First-principles data

trigonal GeSb4Te7, Si_Sb defect (site 1 of 2), 1 out of 16 / DFT (LDA) / calculated gap between filled and empty levels: 0.000 eV